Calculated properties

1. HfNiAu intermetallic (I4mm, tetragonal): r²SCAN magnitude of the Ni quadrupole coupling constant 13.2 MHz, highest NQR transition frequency for Ni 6.60 MHz
2. Pd₂HfIn intermetallic (P4/mmm, tetragonal): r²SCAN magnitude of the Hf quadrupole coupling constant 621 MHz, highest NQR transition frequency for Hf 133 MHz, indium electric field gradient (Vzz) -15.8 ×10²¹ V/m², electric field gradient asymmetry η at the indium nucleus 0.00, magnitude of the In quadrupole coupling constant 296 MHz, highest NQR transition frequency for In 49.3 MHz
3. TiPd₄Al intermetallic (C2/m, monoclinic): r²SCAN magnitude of the Al quadrupole coupling constant 3.78 MHz, highest NQR transition frequency for Al 1.11 MHz
4. CsLiZn2Cl6 (C2/c): r²SCAN+rVV10 magnitude of the Li quadrupole coupling constant 0.115 MHz, highest NQR transition frequency for Li 0.065 MHz, zinc electric field gradient (Vzz) -4.16 ×10²¹ V/m², electric field gradient asymmetry η at the zinc nucleus 0.73, magnitude of the Zn quadrupole coupling constant 12.3 MHz, highest NQR transition frequency for Zn 3.40 MHz
5. InHg₂Au₂PdLa₃ (Amm2, orthorhombic): r²SCAN magnitude of the In quadrupole coupling constant 61.8 MHz, highest NQR transition frequency for In 10.2 MHz
6. RbInSe₂O₆ (Pnma, orthorhombic): r²SCAN magnitude of the In quadrupole coupling constant 34.8 MHz, highest NQR transition frequency for In 5.41 MHz
7. Bi₂Na₃SbS₆ (C2/m, monoclinic): r²SCAN magnitude of the Sb quadrupole coupling constant 19.6 MHz, highest NQR transition frequency for Sb 5.64 MHz
8. RbCrC₂O₆ (R3̄, rhombohedral): r²SCAN+U magnitude of the Cr quadrupole coupling constant 1.58 MHz, highest NQR transition frequency for Cr 0.791 MHz, carbon electric field gradient (Vzz) 3.00 ×10²¹ V/m², electric field gradient asymmetry η at the carbon nucleus 0.00, oxygen electric field gradient (Vzz) 12.7 ×10²¹ V/m², electric field gradient asymmetry η at the oxygen nucleus 0.96
9. Ni₂LaPN (Cmcm, orthorhombic): r²SCAN magnitude of the Ni quadrupole coupling constant 16.2 MHz, highest NQR transition frequency for Ni 8.66 MHz, phosphorus electric field gradient (Vzz) 0.77 ×10²¹ V/m², electric field gradient asymmetry η at the phosphorus nucleus 0.72, nitrogen electric field gradient (Vzz) 5.75 ×10²¹ V/m², electric field gradient asymmetry η at the nitrogen nucleus 0.29
10. RbK2Pb2F7 (C2/m): r²SCAN magnitude of the K quadrupole coupling constant 5.05 MHz, highest NQR transition frequency for K 2.63 MHz, lead electric field gradient (Vzz) -12.2 ×10²¹ V/m², electric field gradient asymmetry η at the lead nucleus 0.13
11. Rb₃OBr (Pnma, orthorhombic): r²SCAN+rVV10 magnitude of the Br quadrupole coupling constant 19.6 MHz, highest NQR transition frequency for Br 10.1 MHz
12. GaCu₂DySr₂O₇ (Ima2, orthorhombic): r²SCAN+U magnitude of the Cu quadrupole coupling constant 50.9 MHz, highest NQR transition frequency for Cu 25.5 MHz, gallium electric field gradient (Vzz) -9.31 ×10²¹ V/m², electric field gradient asymmetry η at the gallium nucleus 0.20, magnitude of the Ga quadrupole coupling constant 38.5 MHz, highest NQR transition frequency for Ga 19.4 MHz
13. Sc₅Co₂In₂Ga intermetallic (P4/mbm, tetragonal): r²SCAN magnitude of the In quadrupole coupling constant 114 MHz, highest NQR transition frequency for In 18.8 MHz, gallium electric field gradient (Vzz) 6.34 ×10²¹ V/m², electric field gradient asymmetry η at the gallium nucleus 0.00, magnitude of the Ga quadrupole coupling constant 26.2 MHz, highest NQR transition frequency for Ga 13.1 MHz
14. Ba2InAsO (P21/m): r²SCAN+rVV10 magnitude of the As quadrupole coupling constant 83.0 MHz, highest NQR transition frequency for As 43.1 MHz, oxygen electric field gradient (Vzz) 5.92 ×10²¹ V/m², electric field gradient asymmetry η at the oxygen nucleus 0.22, magnitude of the O quadrupole coupling constant 3.67 MHz, highest NQR transition frequency for O 1.09 MHz
15. beryllium gallium iodide BeGaI₃ (Ama2, orthorhombic): r²SCAN+rVV10 magnitude of the Ga quadrupole coupling constant 5.04 MHz, highest NQR transition frequency for Ga 2.60 MHz
16. PtMnGeO₆ (P3̄1c, trigonal): r²SCAN+U magnitude of the Ge quadrupole coupling constant 3.73 MHz, highest NQR transition frequency for Ge 0.621 MHz, oxygen electric field gradient (Vzz) -14.8 ×10²¹ V/m², electric field gradient asymmetry η at the oxygen nucleus 0.40, magnitude of the O quadrupole coupling constant 9.15 MHz, highest NQR transition frequency for O 2.66 MHz